Simulation summary

According to r2SCAN+rVV10, rock salt GaN with Mg on 16.7% of the cation sites and Ta on 8.33% of the cation sites (stress-free, one quasi-random Ga36Mg8Ta4N48 cell) (remark: not checked against measurements) has a unit-cell parameter a of 4.258 Å.
According to HSE06, a defect pair of Si replacing Ga and interstitial H in gallium arsenide (lowest-energy configuration for each charge state) has a lowest principal elastic dipole moment at charge 0 (positive sign: defect expands the lattice) of -1.3 eV, a second-largest principal component of the elastic dipole tensor for charge state 0 (positive if the defect expands the lattice) of -0.4 eV and a largest principal value of the elastic dipole tensor in charge state 0 (positive for lattice expansion) of -0.4 eV.
At the r2SCAN on HSE06 geometries level, a defect pair of F replacing O and Lu replacing Hf in monoclinic hafnium oxide (space group No. 14) (charge -1, spin 1/2, on the O site with 3 Hf at a mean 2.08 Å, about C1 symmetry, nucleus: F with 2 Hf at 2.16 to 2.22 Å, 1 Lu at 2.23 Å and 1 O at 2.48 Å, part of the defect, 2.16 Å from the atom with the most spin) (remark: in a test radical the isotropic part was over 25% off the all-electron value) shows a ¹⁹F isotropic hfc constant of 17.4 MHz and a ¹⁹F axial hyperfine parameter (A∥ − a_iso)/2 of 6.19 MHz.
At the r2SCAN ΔSCF level, a Zn atom (neighbours O at 1.95, 2.02 and 2.03 Å; H at 1.75 Å; nearest metal In at 2.93 Å; 1.74 Å from the defect) at an O vacancy holding one H (charge -1; as H on metal; the missing O was bonded to 1 In and 3 Zn; nearest metals Zn at 1.7 Å, Zn at 1.9 Å, In at 2.0 Å, Zn at 2.1 Å and Zn at 3.3 Å) in amorphous In-Ga-Zn oxide (In:Ga:Zn = 3:1:2) (remark: not checked against measurements; a learned potential made the glass; it may ionize in a larger cell; metals trap two of the electrons, and in HSE06 such forms are almost never as stable as charge +1; without the cell's charged background, about 0.2 eV higher per unit of positive charge) shows a Zn 2p core-level shift (CLS) from the mean Zn binding energy in the pristine film of 0.13 eV.
At the HSE06 on r2SCAN geometries level, an O atom (bonded to 3 In and 1 Zn at 2.16 to 2.32 Å) in amorphous indium zinc oxide with an atomic In:Zn ratio of 2:1 (quenched, defect-free, sample ID 6) (remark: such values missed their lab check; a learned potential made the glass) shows a ¹⁷O C_Q of -3.07 MHz.
At the TASK on r2SCAN geometries level, Zn-substituted 4H-SiC (P63mc, dopant concentration 7.6×10²⁰ cm⁻³, 1.56% of Si positions) (neutral impurity under periodic boundary conditions, hexagonal-layer site surrounded by 4 C, site-symmetry group 3m, cell held at the undoped r2SCAN lattice, without spin-orbit coupling) (remark: not checked against measurements; another form is close in energy, and other methods may prefer it) shows a ΔEC on doping (host-core aligned) of 0.075 eV, a Bloch spectral weight of the CB edge of 98 %, a CBM weight on Zn of 0.6 % and an Ec(minority spin) − Ec(majority spin) of 0.011 eV.
At the r2SCAN+rVV10 on rev-vdW-DF2 geometries level, an ordered monolayer of the phosphonic acid C6H6F9O3P (R-PO(OH)2 → RPO3H* + ½ H2, R = 1H,1H,2H,2H-perfluorohexyl) on (100) face of bare copper (coverage 3.16 molecules nm⁻², 1 per surface cell) (remark: not checked against measurements) shows a monolayer formation energy per molecule from the uncoated substrate and the vapor (negative values favorable) of -2.32 eV and a bare-surface work function Φ0 of 4.66 eV.
According to HSE06 ΔSCF on r2SCAN+rVV10 geometries, a C atom (in C6H18N3Sn; bonded to 3 H and N; one of 6 alike) of the adsorbed product of the step N-H* + Sn(NMe2)4 → N-Sn(NMe2)3* + HNMe2 on (101) facet of SiO2 in the α-cristobalite phase capped with 4.9 NH2 per nm² (θ = 0.61 nm⁻²) (remark: its lab check passed, but had no case like this; one of several forms of this termination; the surface is metastable, as it has a lower form; the product may have lower forms) has a C 1s BE (vs. E_vac of the adsorbate-free surface, one-point calibration to experiment) of 290.19 eV.
According to r2SCAN, Nb on W's site next to P on Se's site in 2H-WSe2 (space group P63/mmc) (2H polytype, at the measured lattice, charge 0, Cs symmetry, local vibrational mode: the 3rd highest of 3, mainly a stretch of W-P) has a proportion of the vibrational mode's kinetic energy localised on the phosphorus of the defect of 0.83, a kinetic energy distribution (KED) fraction for one tungsten atom 2.37 Å from the defect's phosphorus of 0.09, a kinetic energy distribution (KED) fraction for one niobium atom 2.42 Å from the defect's phosphorus of 0.05 and a polar angle θ of the displacement relative to c (defect P) of 53 degrees.
At the HSE06-D3(BJ)//r2SCAN+rVV10 with a ωB97M-V cluster correction level, the etch step (*N)2(*NH)Zr(NH2) + HF(g) + H2O(g) → (*N)2(*NH)ZrF + H2O(g) + NH3(g) (HF replacing NH2, with H2O as the proton's relay; Zr in place of the reacting Si atom; the site also has a dative bond to *NH) on NH2/NH-terminated β-Si3N4(0001) (6.0 NH2/nm², 6.0 NH/nm²) (1.50 nm² slab model) (remark: not checked against measurements; a proton is already shared or passed in the adsorbed state) shows a total binding energy of the two coadsorbed reactants relative to the free molecules and surface (negative if bound) of -1.26 eV.
At the B3LYP-D4/C-PCM level, the 2nd intermediate of Ga-P scission in GaP wet etching (etchant H3PO4, water solvent, cluster model Ga(OH)2(H2O)-PH2) (4 further explicit waters, etchant at 1 mol/L, a path on which the metal first binds the new group; at this point: with the bond whole and a new group other than water on the metal) shows a Ga–P distance to the leaving group of 2.419 Å.
According to r2SCAN+rVV10, the reaction B-O + H2S → B-SH + H-O of one molecule with one B-O bond in borophosphosilicate glass with three B and two P to 14 Si (modelled as Si28B6P4O75) (at one 1.37 Å bond picked for a low transition state, with the attacked B bonded to 3 O, and the leaving O to 1 B and 1 Si at an angle of 127° to the bond, in the product) (remark: the glass is a bond-switching model) has a leaving-group distance d(B–O_lg) at the attacked B of 2.41 Å, a B–S distance (attacked atom to the molecule's S) of 1.82 Å, a separation of the migrating hydrogen from the molecule-derived sulfur of 3.40 Å and a r(leaving O···transferred H) of 0.97 Å.
According to PBEsol (partly with r2SCAN force constants) + T-matrix and Boltzmann transport, Rh replacing Ge in zinc-blende Ge0.5Si0.5 (space group No. 216) (ordered cell, neutral defect with 1 unpaired spin) (remark: the same calculation in r2SCAN missed its lab check; leaves out scattering by the defect's spin or reorientation; rough, as its electronic state depends on the k-points; the real, disordered material conducts heat much less well) has a lattice contribution to the thermal conductivity at 300 K with 1 × 10¹⁷ defects per cm³ of 107 W m-1 K-1, a κL at 300 K with 1 × 10¹⁸ defects/cm³ of 96.4 W m-1 K-1, a phononic thermal conductivity at 300 K with 1 × 10¹⁹ defects per cubic centimetre of 68.7 W m-1 K-1, a phonon thermal conductivity at 300 K and a defect density of 1 × 10²⁰ cm⁻³ of 31.6 W m-1 K-1 and a lattice thermal conductivity at 300 K for a defect concentration of 1 × 10²¹ cm⁻³ of 10.4 W m-1 K-1.
According to rev-vdW-DF2, the reaction Rh(CH2CHCH2)3* + O* → Rh(CH2CHCH2)2* + CH2CH(CH2)O* on Rh(211) precovered with 7.9 O per nm² (1.78 nm² cell) (remark: this method missed its lab check on clean surfaces' barriers; the barrier may be far too high, as the path may not begin at the reactant's lowest pose; the surface itself rearranges; the layer rearranges into a higher form than its reference, and a lower one may exist; only an estimate, as no saddle converged; it binds differently on the clean surface; the clean surface's cell may differ in width; the clean surface's value is doubtful) has a ΔEa,app (covered − clean), with gas-phase reference states of 4.42 eV.
At the HSE06 level, Er on Al's site in zinc-blende AlP (space group F-43m) (with the pure elements as reservoirs) (remark: the guest's 4f shell is frozen; not checked against measurements) shows a defect formation energy at mid-gap of 0.07 eV, a most stable charge state with the Fermi level at midgap of 0.00 e and an energy of formation for net charge 0 with the electron chemical potential at the VBM of 0.07 eV.
According to rev-vdW-DF2, gaseous Gd(C13H32N3Si2)2(C6H16NSi) (C13H32N3Si2 has SMILES CC(C)N=C([N-]C(C)C)N([Si](C)(C)C)[Si](C)(C)C, C6H16NSi has SMILES CC(C)[N-][Si](C)(C)C) (from the crystal with space group P21/c, 4 formula units per primitive cell, hypothetical packing copied from the Ce analogue) has a molecular dipole moment of 2.72 D and an average length of the Gd–N bonds of 2.365 Å.
At the PBEsol on r2SCAN+rVV10 geometries level, an unsupported 6-cation-layer (111) slab cleaved from ferroelectric o-HfO2 (Pca21) (polar axis c, with 1 × (OH⁻ added on the positive face and H⁺ added on the negative face), doped with 1 La for Hf and 1 interstitial H per 45 Å² cell, dopants in the outermost cation layer at the polarization's positive face) (remark: not checked against measurements; includes a lasting rearrangement of the host; sensitive to the arrangement of H) shows a vacuum-level offset of the doped film minus that of the undoped film (positively polarized surface relative to negatively polarized surface) of -0.73 eV.
According to ωB97M-V/C-PCM//B3LYP-D4 with no outer waters, the formation of [PbBr(H2O)4]⁺ from [Pb(H2O)6]²⁺ and Br⁻ in aqueous solution with release of 2 H2O (remark: the same calculation in ωB97M-V/SMD missed its lab check) has a log stability constant (log₁₀ K) at 25 °C of 7.3.
According to r2SCAN + T-matrix and Boltzmann transport, interstitial Mn in 3C-silicon carbide (space group No. 216) (BTE-RTA, T = 300 K, q = +1, n_def = 1e20 cm⁻³, carrier-phonon scattering not included) (remark: this method missed its lab check on dopants that give free carriers; the defect's scattering is probably a little low; may not be converged in the phonon mesh) has a cut-off frequency below which phonon modes account for 50% of the lattice heat conduction of 3.0 THz and a phonon mean-free-path threshold below which 50% of heat conduction occurs of 900 nm.
At the r2SCAN+rVV10 level, an M-phase (P21/c) ZrO2 (-111) film with 6 layers of metal ions and vacuum on both sides (2×1 cell, bare faces, 2 yttrium in place of zirconium and 1 oxygen vacancy per 89 Å² cell, dopants in the middle layers) (remark: not checked against measurements; the k-mesh can miss a band edge) shows an ionisation energy I measured to the upper of the slab's two vacuum levels of 6.85 eV, an ionization potential (IP) at the face with the lower vacuum level of 6.71 eV, an EEA on the high-vacuum-level side of the film of 3.05 eV, an electron affinity of the surface with the lower vacuum level of 2.90 eV and a theoretical energy gap (counting any surface states) of 3.81 eV.
At the optB86b-vdW level, a parallel bilayer of Bi2Te3 in AbCaB CaBcA stacking (sites lettered from the bottom, anions in capitals) (remark: not checked against measurements) shows a valence band maximum with respect to the top-surface vacuum level of -5.158 eV and a conduction-band minimum (CBM) measured from the upper-surface vacuum level of -4.550 eV.
At the optB88-vdW//rev-vdW-DF2 level, SiClCH2CHCH2(ads) → SiCH2CHCH2(ads) + Cl(ads) on NiSi(010) (Ni/Si termination, b < a < c) (remark: the same calculation in rev-vdW-DF2 missed its lab check) shows an activation barrier relative to the adsorbed reactant of 0.34 eV.
According to PBEsol on r2SCAN+rVV10 geometries, perovskite BaTiO3 with 1 Mg for Ti and 1 W for Ti in 8 formula units (lowest arrangement found, stress-free, space group Cm, pseudocubic axes a ≤ b ≤ c) (remark: not checked against measurements) has an average barium Born charge along a of 2.79 e, an average Born effective charge of Ba along the b axis of 2.79 e, an average dynamical effective charge of barium in the c direction of 2.85 e, an average titanium Born charge along a of 6.07 e, an average Born effective charge of Ti along the b axis of 6.07 e and an average dynamical effective charge of titanium in the c direction of 5.96 e.
According to rev-vdW-DF2, the reaction MoCp(CO)2(NO)* → Mo(cyclo[CCHCHCHCH])(CO)2(NO)* + H* on Mo(321) precovered with 10.8 NH per nm² (1.67 nm² cell) (remark: this method missed its lab check on clean surfaces' barriers; the barrier may be far too high, as the path may not begin at the reactant's lowest pose) has a saddle-point energy with respect to the gaseous reactant of -0.41 eV.
At the ωB97M-V//ωB97X-D3(BJ) level, the product complex for the gas-phase ligand-exchange reaction MoH(O)2Cl + SiH4 → MoH2(O)2 + SiH3Cl (singlet state) (remark: not checked against measurements) shows a ΔH_298 with respect to the isolated reactants of 26.6 kJ/mol.
According to LDA, layered hexagonal (held flat) GaN with Sr on 16.7% of the cation sites and Sn on 16.7% of the cation sites (stress-free, one quasi-random Ga32Sr8Sn8N48 cell) (remark: not checked against measurements) has an energy relative to the wurtzite phase of 348.0 meV per formula unit.
At the r2SCAN+rVV10 level, a C atom (in C10H14IrO4; bonded to 3 H and C; C-C 1.50 Å; one of 2 alike) of the adsorbed product of the step O-H* + Ir(acac)3 → O-Ir(acac)2* + Hacac on hydroxylated (0001) surface of α-Al2O3 with a bridging OH density of 15.3 nm⁻² (θ = 0.73 nm⁻²) (remark: the product may have lower forms) shows a minimum C–H bond length of 1.09 Å, a largest bond length d(C–H) of 1.10 Å and a Δz above the uppermost heavy atom of the adsorbate-free surface of 3.3 Å.
At the optB88-vdW//rev-vdW-DF2 level, the reaction Si2H6* → SiH3SiH2* + H* on Si-terminated tetragonal MoSi2(112) precovered with 5.6 I per nm² (1.24 nm² cell) (remark: the same calculation in rev-vdW-DF2 missed its lab check on clean surfaces' barriers; the surface itself rearranges; the layer rearranges into a higher form than its reference, and a lower one may exist; the barrier may be far too high, as the path may not begin at the reactant's lowest pose; the search may have missed a lower arrangement of the layer) shows a transition-state energy relative to the separately adsorbed products of 0.84 eV.
According to rev-vdW-DF2, subsurface interstitial S under the Co/Si-terminated CoSi2(110) surface (1.2 S atoms/nm², most stable site 2.15 to 4.3 Å deep) (remark: a host atom moved far off its site) has a S vib. freq. (fixed host, min. of 3 modes) of 259 1/cm, a S vib. freq. (fixed host, 2nd highest of 3 modes) of 266 1/cm and a frequency ν of the stiffest of the three localized S modes with the host held fixed of 447 1/cm.
According to PBEsol ΔSCF on r2SCAN+rVV10 geometries, a C atom (bonded to H, C and N; 1.2 Å above the adsorbate-free surface's top heavy atom) of intact adsorbed imidazole on hydroxyl-covered anatase TiO2(001) with a terminal OH density of 4.7 × 10¹⁴ cm⁻² (θ = 0.78 nm⁻²) (remark: not checked against measurements; the real surface's full reconstruction is left out) has a core-level C 1s binding-energy shift (relative to C bonded to H, C and N in gaseous imidazole, 1.37 and 1.37 Å from its heavy neighbours) of 0.21 eV.
According to rev-vdW-DF2, the reaction Cu(hfac)(cod)* → Cu(hfac)* + cod* on Al-terminated θ-CuAl2(001) precovered with 1.6 CH3CH(CH2)CH3 per nm² (1.83 nm² cell, cod: 1,5-cyclooctadiene, hfac: hexafluoroacetylacetonate) (remark: this method missed its lab check on clean surfaces' barriers; the layer has a lower arrangement that the search missed; the saddle has no imaginary mode on a rigid slab; the surface itself rearranges; the layer rearranges into a lower form than its reference; the clean surface's value is doubtful; further bonds break past the saddle) has a ΔEa,app (covered − clean), with gas-phase reference states of 0.02 eV.
According to HSE06, a Si dangling bond (backed by three C) with added Br near the interface of nitrided SiO2 on the polar faces of 4H-SiC (d = 0.7 Å into 4H-SiC, interface 1, 4H-SiC (0001) (Si face)/nitrided SiO2) (remark: one site in one model; the site was built around H, so may be tight; a lower structure may be missing; its depth differs with its charge; not checked against measurements) has a dissociation energy for release of a free Br atom, defect charge q = 0 in both initial and final states of 3.21 eV, an Eb(Br) (free-atom reference, EF = EV of 4H-SiC, positive if bound) of 1.67 eV, a Br binding energy Eb (free-atom reference, positive if bound, EF at 4H-SiC midgap) of 3.21 eV and a binding energy with respect to free atomic bromine for a Fermi level at the 4H-SiC conduction-band edge (positive means favourable) of 2.90 eV.